clean TiN(100), (2,4-dimethylpentadienyl)(ethylcyclopentadienyl)ruthenium adsorbed on a full inhibitor layer of ethanol (bound by EtOH → C2H5O* + ½ H2; 6.7 per nm²), lateral cell area: 1.78 nm² | transition-state theory on optB88-vdW//r²SCAN+rVV10 (remark: not checked against measurements; with estimated vibrations) | decadic logarithm of the molecular desorption rate constant in s⁻¹ at 150 °C 11.5 | decadic logarithm of the molecular desorption rate constant in s⁻¹ at 250 °C 12.9
unsupported monoclinic θ-Al2O3(100) film (C2/m, 6 cation layers), 2×1 slab supercell, top and bottom each binding 2 HF per 33 Å² cell, (hkl) in the 11.8 × 2.9 × 5.6 Å setting | r²SCAN+rVV10 (remark: not checked against measurements) | tensile (+) or compressive (−) surface stress along the cell's 5.81 Å axis -0.85 N/m | surface stress in the in-plane direction orthogonal to the 5.81 Å edge of the surface cell (positive values tensile) 0.63 N/m | magnitude of the surface shear stress along the 5.81 Å cell edge 0.00 N/m
gaseous In(allyl)Me, name: (allyl)(methyl)indium | ωB97M-V//ωB97X-D3(BJ) (remark: not checked against measurements) | ionization energy without geometry relaxation 6.75 eV | first adiabatic ionization energy 5.89 eV | EA_vert 1.12 eV
free-standing (100) slab of polar orthorhombic (Pca21) HfO2 with 6 cation layers, polar c axis, coverage of 3 H2O per 25 Å² on each face | one-shot HSE06 on r²SCAN+rVV10 orbitals and geometries (remark: this method missed its lab check; some molecules are loosely bound and turn easily; sensitive to the arrangement of H; the k-mesh can miss a band edge) | depth of the bulk valence band maximum below the higher of the two surface vacuum levels 7.19 eV | ionisation energy I from bulk Ev at the face with lower E_vac 7.16 eV